Computed values

We ran DFT-r2SCAN on orthorhombic Co1 La1 Ni1 (space group Imma) (remark: doubtful: it includes the strain energy of another functional's geometry) and found that its E$_{form}$ is -0.10 eV per atom.
When tetragonal Cu2 O2 Sr1 (space group I4$_{1}$/amd) is calculated with DFT-r2SCAN, the CBM effective mass is 0.33 m_e.
We ran AM05 on cubic Cr4 Nb1 V1 (space group F$\bar{4}$3m) (superlattice with 1/1 periodicity) and found that its R(589 nm) is 68.38 %, its refractive index at a wavelength of 589 nm is 4.586, its 589 nm extinction coefficient is 5.178, its refractive index at a wavelength of 193 nm is 0.863 and its 193 nm extinction coefficient is 2.691.
We ran DFT-r2SCAN on monoclinic Ca1 Cu1 La1 Se3 (space group P2$_{1}$/m) and found that its theoretical energy gap is 0.77 eV.
When rhombohedral Bi1 Lu2 Sb1 (space group R$\bar{3}$m) is calculated with DFT-HSE06, the DOS within ~0.4 eV of E$_{F}$ is 0.106 states/eV per atom.
When monoclinic Bi1 Nb2 O8 Sb1 (space group Cm) (superlattice with 1/1 periodicity) is calculated with DFT-PBEsol, the strong optical absorption onset E$_{onset}$ at 10 μm⁻¹ is 3.163 eV, the R(589 nm) is 23.82 %, the refractive index at a wavelength of 589 nm is 2.907, the 589 nm extinction coefficient is 0.002, the refractive index at a wavelength of 193 nm is 1.715 and the 193 nm extinction coefficient is 1.742.
We ran PBEsol+DMFT on L10 TiIr and found that its largest local d moment surviving at long times in the paramagnet is 0.140 μB, its largest instantaneous d-electron local moment is 1.571 μB and its m*/m$_{band}$ is 1.125.
When tetragonal Ge1 Ni2 Si1 Ti1 (space group I4mm) (superlattice with 1/1 periodicity) is calculated with DFT (LDA), the DOS within ~0.4 eV of E$_{F}$ is 0.724 states/eV per atom.
When MgSiAsP (space group P-4) (2 + 2 superlattice) is calculated with DFT-PBEsol, the CBM effective mass is 0.36 m_e.
We ran MS2 on orthorhombic Ag1 Au1 (space group Pbcm) (superlattice with 2/2 periodicity) and found that its DOS within ~0.4 eV of E$_{F}$ is 0.294 states/eV per atom.
When monoclinic Ir4 Pd1 V1 (space group C2/m) is calculated with DFT-r2SCAN, the Ir–neighbour distance averaged over the 12 closest atoms is 2.709 Å.
We ran DFT-PBEsol on tetragonal Co2 Hf1 Ni2 Pt1 (space group P$\bar{4}$m2) (superlattice with 2/2 periodicity) and found that its magnetic moment per atom is 0.48 μB/atom.
We ran DFT-r2SCAN on orthorhombic C2 Nb1 W1 (space group Pmm2) (superlattice with 1/1 periodicity) and found that its DOS within ~0.4 eV of E$_{F}$ is 0.558 states/eV per atom.
When CrPt3 (Pm-3m) is measured, the saturation moment per atom is 0.545 μB (Cu3Au type, 0 K, ordered state). We ran DFT-PBEsol on L12 CrPt$_{3}$ and found that its magnetic moment per atom is 0.67 μB/atom.
We ran LAK on tetragonal Ca2 Ge1 La1 N1 (space group P4/mmm) and found that its DOS within ~0.4 eV of E$_{F}$ is 0.055 states/eV per atom.
We ran DFT-r2SCAN on GeSiC (space group I-4m2) and found that its DOS within ~0.4 eV of E$_{F}$ is 0.110 states/eV per atom.
We ran PBEsol+U+SOC on PbFCl-type NdSeF and found that its largest atomic spin magnetic moment is 2.818 μB and its maximum absolute m$_{orb}$ over all atomic sites is 1.912 μB.
When tetragonal Bi2 In1 Sr1 (space group P4/mmm) is calculated with DFT-PBEsol, the elastic constant C$_{33}$ is 58.94 GPa, the elastic constant C$_{44}$ is 24.26 GPa, the Poisson's ratio (Voigt–Reuss–Hill average) is 0.297, the longitudinal wave velocity of the polycrystalline aggregate is 2.840 km s⁻¹, the v$_{t}$ (polycrystal) is 1.526 km s⁻¹ and the Debye temperature derived from elastic moduli is 163.3 K.
We ran DFT-r2SCAN on orthorhombic Al4 As1 Au3 Ba1 Sr1 (space group Pmm2) (superlattice with 1/1 periodicity) and found that its density ρ is 7.526 g/cm³, its avg. NN distance r$_{NN}$ is 2.779 Å, its cell length a is 4.586 Å, its b-axis lattice constant is 4.599 Å, its c-axis length is 10.45 Å and its Ba–neighbour distance averaged over the 18 closest atoms is 3.561 Å.
We ran DFT-PBEsol on orthorhombic Cl1 I1 O4 Pb1 Sb2 Sn1 (space group Amm2) (superlattice with 1/1 periodicity) (remark: doubtful: it relaxed to a cell whose proportions differ from the given one's by over 8%) and found that its low-frequency dielectric constant is 32.1.
We ran MS-PBEl on hexagonal Ge1 Ir2 Nb1 Si1 Ti1 (space group P$\bar{6}$m2) (superlattice with 2/2 periodicity) and found that its volume per atom is 14.8 A^3/atom.
When HfZrRh2Pd2Ag2 (space group Pmmm) (1 + 1 superlattice) is calculated with DFT (LDA) (remark: doubtful: it includes the strain energy of another functional's geometry), the E$_{form}$ is -0.62 eV per atom.
We ran DFT-HSE06 on monoclinic C3 Zn2 (space group C2/m) (remark: doubtful) and found that its E$_{form}$ is 0.61 eV per atom.
We ran DFT-r2SCAN on tetragonal Co2 Nb1 Ta2 Ti2 W1 (space group P$\bar{4}$m2) (superlattice with 1/1 periodicity) and found that its DOS within ~0.4 eV of E$_{F}$ is 0.768 states/eV per atom.